First-principles data

- monoclinic Ge₄Si₃ (Cm, No. 8), substitutional Ga impurity at the Ge site (Ga_Ge) (site 4 of 8), substitution level 1/24: PET-MAD-S 1.6 (machine-learned potential) substitution energy 0.08 eV
- monoclinic Sn₅Ge₃Si₂ (Cm, No. 8), substitutional In impurity at the Sn site (In_Sn) (next to 4 Sn), substitution level 1/15: SCAN (remark: doubtful: it includes the strain energy of another functional's geometry) substitution energy -0.06 eV
- CdZrN2 (R-3m), C substituting for N, 1 in 14: PBE (remark: doubtful: it includes the strain energy of another functional's geometry) substitution energy 3.00 eV
- trigonal LaCl₃ (P3̄, No. 147), substitutional S impurity at the Cl site (S_Cl), substitution level 1/18: PBEsol (remark: doubtful: it includes the strain energy of another functional's geometry) substitution energy 2.90 eV
- Ti3Ni4 (R-3), Cu substituting for Ni (12-fold site), 1 in 16: PBE substitution energy 0.65 eV
- KRbWCl6 (F-43m), V substituting for W, 1 in 4: PET-OMat-S (machine-learned potential) substitution energy -2.01 eV
- monoclinic CdZn₂O₃ (P2₁, No. 4), substitutional Ni impurity at the Zn site (Ni_Zn) (site 2 of 2), substitution level 1/8: r2SCAN substitution energy 1.65 eV
- CuPt-ordered Ga₂AsSb, substitutional Ge impurity at the As site (Ge_As), substitution level 1/7: PBE+D3 (remark: doubtful: it includes the strain energy of another functional's geometry) substitution energy 0.69 eV
- Hf5C2N3 (C2/m), O substituting for N (site 1 of 2), 1 in 9: r2SCAN (remark: doubtful: it includes the strain energy of another functional's geometry) substitution energy -1.30 eV
- GeSc2Se2Te2 (R3m), Br substituting for Se (3-fold site), 1 in 8: PET-OMAD-S (machine-learned potential) (remark: doubtful: it includes the strain energy of another functional's geometry) substitution energy -0.28 eV
- monoclinic Cu₂CdGeTe₄ (C2, No. 5), substitutional As impurity at the Te site (As_Te) (site 1 of 2), +0.75% (110) epitaxial strain, dopant fraction 1/20: r²SCAN+rVV10 (remark: doubtful: it includes the strain energy of another functional's geometry) substitution energy 0.74 eV
- Ti4InAlC2 (P-6m2), Si substituting for Al, 1 in 4: PBE (remark: doubtful: it includes the strain energy of another functional's geometry) substitution energy -0.34 eV
- TiSSe, substitutional Sb impurity at the S site (Sb_S) in a sheet, substitution level 1/12: PET-OMAD-S (machine-learned potential) substitution energy 2.33 eV
- trigonal Ta₂W₂Se₇Te (P3m1, No. 156), substitutional I impurity at the Se site (I_Se) (site 5 of 7), substitution level 1/21: PET-OMAD-S (machine-learned potential) (remark: doubtful: it includes the strain energy of another functional's geometry) substitution energy 1.27 eV
- hexagonal Ti₄CdAlC₂ (P6̄m2, No. 187), substitutional Fe impurity at the Al site (Fe_Al), substitution level 1/4: MACE-MPA-0 (machine-learned potential) substitution energy 1.79 eV
- trigonal Mo₄Se₅Te₃ (P3m1, No. 156), substitutional Sb impurity at the Te site (Sb_Te) (site 2 of 3), substitution level 1/9: PBE+D3(BJ) substitution energy 0.89 eV